DFT results

Compound & Space group & Case & Theory & Result \\
\hline
CdP2O6 (cadmium metaphosphate) & C2/c & at T = 300 K & r²SCAN & lattice thermal conductivity within one 100 nm grain (b) 1.1 W/(m K) \\
RbBe2F5 & C2 & at T = 300 K & r²SCAN & lattice thermal conductivity within one 100 nm grain (a) 2.3 W/(m K); lattice thermal conductivity within one 100 nm grain (b) 2.2 W/(m K); lattice thermal conductivity within one 100 nm grain (c) 0.83 W/(m K) \\
BaV3O8 & P21/m & at 300 K & r²SCAN+U & lattice thermal conductivity within one 100 nm grain (a) 1.4 W/(m K); lattice thermal conductivity within one 100 nm grain (b) 2.2 W/(m K) \\
C4H4Li2O6 (lithium tartrate) & C2221 & at T = 300 K & r²SCAN+rVV10 & lattice thermal conductivity within one 100 nm grain (a) 3.8 W/(m K); lattice thermal conductivity within one 100 nm grain (c) 1.8 W/(m K) \\
Y2(CN2)3 (yttrium carbodiimide) & R-3c & at T = 300 K & r²SCAN & lattice thermal conductivity within one 100 nm grain (a) 2.9 W/(m K); lattice thermal conductivity within one 100 nm grain (b) 2.9 W/(m K); lattice thermal conductivity within one 100 nm grain (c) 4.4 W/(m K) \\
AgCuZnF6 & P-31c & at T = 300 K & r²SCAN & lattice thermal conductivity within one 100 nm grain (a) 2.1 W/(m K); lattice thermal conductivity within one 100 nm grain (b) 2.1 W/(m K); lattice thermal conductivity within one 100 nm grain (c) 1.2 W/(m K) \\
kieserite-type CoSeO4·H2O & - & at T = 300 K & r²SCAN+U & lattice thermal conductivity within one 100 nm grain (a) 3.7 W/(m K); lattice thermal conductivity within one 100 nm grain (b) 3.1 W/(m K); lattice thermal conductivity within one 100 nm grain (c) 3.1 W/(m K) \\
CdSO4 (cadmium sulfate) & Cmcm & at T = 300 K & r²SCAN & lattice thermal conductivity within one 100 nm grain (a) 3.2 W/(m K); lattice thermal conductivity within one 100 nm grain (b) 1.4 W/(m K); lattice thermal conductivity within one 100 nm grain (c) 2.1 W/(m K) \\
KAlP4O12 & C2/m & at T = 600 K & r²SCAN & lattice thermal conductivity within one 100 nm grain (a) 1.7 W/(m K); lattice thermal conductivity within one 100 nm grain (c) 1.6 W/(m K) \\
SrSO4 & P21/c & at 600 K & r²SCAN & lattice thermal conductivity within one 100 nm grain (a) 1.4 W/(m K); lattice thermal conductivity within one 100 nm grain (b) 1.1 W/(m K) \\
ScNb3(PO4)6 & R3 & at T = 300 K & r²SCAN & lattice thermal conductivity within one 100 nm grain (a) 1.7 W/(m K); lattice thermal conductivity within one 100 nm grain (b) 1.7 W/(m K); lattice thermal conductivity within one 100 nm grain (c) 1.5 W/(m K) \\
GeO2 (germanium dioxide) & I-4m2 & at T = 600 K & r²SCAN & lattice thermal conductivity within one 100 nm grain (a) 2.6 W/(m K); lattice thermal conductivity within one 100 nm grain (b) 2.6 W/(m K); lattice thermal conductivity within one 100 nm grain (c) 6.0 W/(m K) \\